Computed values

According to r2SCAN+rVV10, TaCl5 on the 2×1 reconstructed Si(100) surface terminated by one Cl per dimer atom (0.85 intact molecules per nm²) has a min. d(Ta–Cl), adsorbate Ta to surface Cl of 3.24 Å and a largest-magnitude change in Ta-Cl bond length on adsorption (signed) of 0.048 Å.